DFT results

* AgAu(CN)4 (P2/c): r²SCAN heat of formation 0.56 eV/atom
* monoclinic NaSrUTe₃ (C2/m, #12): GGA-PBE total magnetic moment per atom 0.50 μ_B/atom
* Sr2CrOsO6 (P4/mcc): r²SCANh computed bandgap 1.75 eV
* rhombohedral RuV(BO₃)₂ (R3̄, #148): r²SCAN+U mass density 4.92 g/cm3, E_compound − E_competing phases 35 meV atom⁻¹
* monoclinic Cs₆AlSb₃ (P2₁/m, #11): HSE computed smallest direct gap 1.41 eV
* monoclinic NaMgN (P2₁/c, #14): a learned potential, on a structure that the potential relaxed and DFT didn't V_MLIP (MLIP-relaxed geometry, not DFT-relaxed) 15.48 Å3/atom, formation energy from a machine-learning potential on its own relaxed structure without DFT relaxation -0.364 eV/atom, MLP-predicted formation energy with respect to competing phases for a structure relaxed by the MLP only, without DFT 142 meV atom⁻¹
* monoclinic Ca₃Cr₂O₆ (C2/m, #12): r²SCAN+U (remark: the magnetic order is undecided) total magnetic moment per atom 0.00 μ_B/atom
* orthorhombic TlGaSnSe₄ (I222, #23): r²SCAN heat of formation -0.57 eV/atom
* triclinic TlMnCl₄ (P1̄, #2): r²SCAN maximum local magnetic moment 3.62 Bohr magnetons, saturation magnetization 0.29 T
* LiCrTcO4 (P21): r²SCAN+U total magnetic moment per atom 0.00 μ_B/atom
* arsenopyrite iron sulfarsenide: GGA-PBE total magnetic moment per atom 0.00 μ_B/atom
* hexagonal Al₃BC₃ (P6₃/m, #176): r²SCAN computed bandgap 1.49 eV
* orthorhombic Lu₆NiGa₂ (Immm, #71): r²SCAN total magnetic moment per atom 0.00 μ_B/atom
* Ca2MnCo2Ge5 (Ibam): r²SCAN total magnetic moment per atom 0.00 μ_B/atom
* cubic BaCaPb (F4̄3m, #216): HSE average volume per atom 44.1 Å3/atom
* rhombohedral V₂Fe₄AlSi (R3̄m, #166): r²SCAN heat of formation -0.29 eV/atom
* orthorhombic Rb₂LiAsO₄ (Cmc2₁, #36): r²SCAN mass density 3.93 g/cm3, E_compound − E_competing phases -8 meV atom⁻¹, E_coh 4.11 eV/atom
* monoclinic RuSi₄P₄ (Cc, #9): r²SCAN heat of formation -0.36 eV/atom
* orthorhombic SrAl₂ThO₆ (Pmma, #51): r²SCAN average volume per atom 10.8 Å3/atom
* orthorhombic KPdCl₃ (Cmcm, #63): r²SCAN average volume per atom 23.4 Å3/atom
* hexagonal SrIr₃GaSi (P6̄m2, #187): r²SCAN average volume per atom 17.3 Å3/atom
* orthorhombic MnFeNiAs (Cmcm, #63): r²SCAN average volume per atom 13.4 Å3/atom
* triclinic LuFe₂O₄ (P1, #1): r²SCAN+U mass density 6.74 g/cm3, E_compound − E_competing phases 42 meV atom⁻¹
* cubic K₄ZrO₄ (P4̄3m, #215): HSE computed smallest direct gap 4.35 eV, mass density 2.86 g/cm3, E_compound − E_competing phases 312 meV atom⁻¹
* CsLiCdS2 (I-4m2): HSE average volume per atom 26.1 Å3/atom
* HfOs (Pm-3m), no spin: GGA-PBE mass density 17.66 g/cm3, E_coh 8.07 eV/atom, DOS at the Fermi level 0.15 per eV per atom
* orthorhombic vanadium(III) oxyfluoride (VOF) (Pmn2₁, #31): r²SCAN+U maximum local magnetic moment 1.54 Bohr magnetons, saturation magnetization 0.71 T, energy of the lowest non-ferromagnetic order relative to the ferromagnetic state 19 meV per magnetic atom
* hexagonal thallous iodide (TlI) (P6₃/mmc, #194): r²SCAN+rVV10 heat of formation -0.59 eV/atom [expt.: TlI (Cmcm): formation enthalpy = -124.3 kJ/mol, or -0.6441 eV/atom (298 K)]
* monoclinic LiMoCl₄ (P2/c, #13): r²SCAN+rVV10 mass density 3.15 g/cm3, E_compound − E_competing phases 10 meV atom⁻¹, E_coh 3.69 eV/atom
* antifluorite Rb2O (Fm-3m), start: HSE06: G0W0 from HSE06 minimum direct G0W0 band gap (HSE06 starting point) 4.26 eV, difference between the lowest direct and fundamental band gaps (E_dir − E_g) from G₀W₀ on top of HSE06 0.66 eV
* AgAl3Te5 (P-4): r²SCAN+rVV10 heat of formation -0.37 eV/atom
* hexagonal SrBi₂O₆ (P6₃/mcm, #193): r²SCAN total magnetic moment per atom 0.00 μ_B/atom